Simulation summary

scalar-relativistic ωB97M-V run on neutral V atom interacting with a neutral W atom in vacuum, lowest electronic state found, head-on collision, by centre-of-mass energy (remark: not checked against measurements) finished: distance of closest approach (at 300 eV) = 0.835 Å, distance of closest approach (at 1000 eV) = 0.625 Å, distance of closest approach (at 3000 eV) = 0.4497 Å
PBE0-D3(BJ)//ωB97X-D3(BJ) run on the gas-phase dissociative ionization e⁻ + GeCl2(NCMe) → GeCl2 + MeCN⁺ + 2 e⁻, NCMe: acetonitrile (remark: not checked against measurements) finished: thermochemical threshold energy at 0 K = 12.28 eV
rev-vdW-DF2 run on CH3I/W(110) finished: shortest bond from adsorbate I to surface W = 2.82 Å, longest C-H bond length within the adsorbate = 1.10 Å, C-I bond length within the adsorbate = 2.25 Å
transition-state theory on HSE06-D3(BJ)//r²SCAN+rVV10 run on α-cristobalite SiO2(101) terminated by 4.9 non-geminal single silanol groups per nm², reaction O-Sn(NMe2)3* + H → O-Sn(NMe2)2* + HNMe2 (ligand's removal by a hydrogen atom; following O-H* + Sn(NMe2)4 → O-Sn(NMe2)3* + HNMe2; the grafted Sn is bonded to one O of the surface), 1.63 nm² cell (remark: not checked against measurements; a barrierless path may exist; a lower path may exist; the surface has already gained unpaired spins) finished: log10 of the rate constant of crossing the barrier in s⁻¹ (from the adsorbed state, 100 °C) = 2.1, log10 of the rate constant of crossing the barrier in s⁻¹ (from the adsorbed state, 200 °C) = 4.4, log10 of the rate constant of crossing the barrier in s⁻¹ (from the adsorbed state, 300 °C) = 6.0, log10 of the rate constant of crossing the barrier in s⁻¹ (from the adsorbed state, 400 °C) = 7.1
PBEsol ΔSCF on r²SCAN+rVV10 geometries run on bare Rh(111), C atom (in C2H5Ga; bonded to 3 H and C) of reacted GaEt3 (split into C2H5Ga (on Rh) and 2 × C2H5 (on Rh)), coverage 1.01 per nm² (remark: not checked against measurements; other products may be lower; the hole is probably overscreened in this small cell; a charge-transfer final state, so the main line may lie higher) finished: core-level C 1s binding-energy shift (relative to C bonded to 3 H and C in gaseous GaEt3, after adding the adsorbate-free surface's work function) = -0.28 eV
LAK on r²SCAN geometries run on amorphous oxide of In and Ga in the atomic ratio 1:2, O atom (bonded to 1 In and 2 Ga at 1.80 to 2.14 Å), defect-free, quenched sample 2 (remark: such values missed their lab check; a learned potential made the glass) finished: quadrupole coupling C_Q of ¹⁷O = 4.74 MHz
PBE0-D3(BJ)//ωB97X-D3(BJ) run on gas-phase dissociation dmae → (CH3)2NCH2CHO + H, parent molecule: 2-dimethylaminoethoxyl radical (remark: not checked against measurements) finished: bond dissociation energy at 0 K = 0.95 eV
rev-vdW-DF2 on r²SCAN+rVV10 geometries run on one Ti atom adsorbed on free-standing monolayer h-BN with a six-atom (one-ring) hole whose 6 rim atoms are each capped by one H (remark: not checked against measurements; an electronic state is unsure; assumes that the spin changes freely) finished: barrier to pass through the sheet from where it lands = 0.31 eV
RPBE//rev-vdW-DF2 run on reaction Ir(acac)3(g) + 9/2 H2(g) → Ir(s) + 3 CH3CHCH2(g) + 3 CH2CO(g) + 3 H2O(g), acac: acetylacetonate (remark: this method missed its lab check, putting depositions too far uphill) finished: electronic reaction energy = 0.75 eV, reaction free energy with each gas at 1 bar (200 °C) = -2.83 eV, reaction free energy with each gas at 1 bar (300 °C) = -3.62 eV, reaction free energy with each gas at 1 bar (400 °C) = -4.39 eV
B3LYP-D4/C-PCM run on HF attack on a SiH(GeH3)2-GeH3 cluster representing SiGe with Si–Ge bond rupture in aqueous medium, 3 further explicit waters, etchant at 1 mol/L, associative path (remark: this method missed its lab check; ωB97M-V's barriers for Ge and SiGe are far above those from measured etch rates) finished: Gibbs energy rise at 25 °C (between the two points that set ωB97M-V's barrier) = 124.2 kJ/mol
r²SCAN+rVV10 with PBEsol's Born charges and ε∞ run on SrTiO3 (perovskite, 4 f.u. cell, 1 Zr in place of Ti), (001) film at +2% biaxial strain, space group P1, pseudocubic axes a ≤ b, single domain at 0 K and fixed strain (remark: this method missed its lab check; for one orientation of the dopants; the cell is polar, so this may be a frozen ferroelectric's response; omits the quantum motion that keeps real SrTiO3 non-polar) finished: mean static permittivity = 63.2, static permittivity normal to the film = 73.7, static permittivity along a = 56.3, static permittivity along b = 59.6, static permittivity along c = 73.8
transition-state theory on r²SCAN-D4//PBE0-D3(BJ) run on the gas-phase reaction SiH(NMe2)3 → SiH2(NMe2)2 + MeN=CH2 (remark: not checked against measurements) finished: log10 of the high-pressure rate constant in s⁻¹ (200 °C) = -19.8, log10 of the high-pressure rate constant in s⁻¹ (300 °C) = -14.0, log10 of the high-pressure rate constant in s⁻¹ (400 °C) = -10.0